According to r²SCAN+rVV10, a (201)-oriented Sr2HfSe4 surface [Pbam] has a surface formation energy of 0.52 J m-2.
At the DFT (r2SCAN) level, a (11-20)-oriented Co3CuSi4 surface [R3] (NM calculation) shows a surface formation energy of 1.45 J m-2.
At the DFT (r2SCAN) level, the (001) surface of Mo4Cr4Re4Si23 [C2] (no spin) (remark: may be polar) shows a surface formation energy of 2.07 J m-2.
According to r²SCAN+rVV10, the (01-12) surface of MgWN2 [R3m] (remark: may be polar) has a surface formation energy of 3.30 J m-2.
According to DFT (r2SCAN), the (10-14) surface of MgSnO3 (magnesium metastannate) [R3c] (remark: may be polar) has a surface formation energy of 2.00 J m-2.
According to r²SCAN+rVV10, a (10-11)-oriented NiPdSb2 surface [P-3m1] (NM calculation) has a surface formation energy of 1.18 J m-2.
At the DFT (r2SCAN) level, a (111)-oriented Hf3BN surface [Pnma] shows a surface formation energy of 2.59 J m-2.
At the r²SCAN+rVV10 level, a (001)-oriented AgZn2InTe4 surface [I-42m] shows a surface formation energy of 0.47 J m-2.
According to DFT (r2SCAN), a (10-11)-oriented Pt3Te8 surface [R-3] has a surface formation energy of 0.29 J m-2.
At the r²SCAN+rVV10 level, a (112)-oriented Ca4Sb2Te surface [I-42d] shows a surface formation energy of 0.78 J m-2.
At the DFT (r2SCAN) level, a (102)-oriented Ca2MgScAlSiO8 surface [P21/m] shows a surface formation energy of 1.50 J m-2.
At the DFT (r2SCAN) level, a (21-37)-oriented Ti3Mo2Tc2 surface [R-3m] shows a surface formation energy of 2.96 J m-2.
According to DFT (r2SCAN), a (10-12)-oriented SnGe2 surface [P-3m1] (remark: perhaps lowered by a distortion) has a surface formation energy of 0.85 J m-2.
According to DFT (r2SCAN), the (001) surface of Ba2PtGaO2 [P4/nmm] has a surface formation energy of 0.48 J m-2.
According to r²SCAN+rVV10, a (10-14)-oriented CsTbS2 surface [R-3m] has a surface formation energy of 0.48 J m-2.
At the DFT (r2SCAN) level, the (311) surface of SnGe9Si6 [F-43m] (remark: may be polar) shows a surface formation energy of 1.14 J m-2.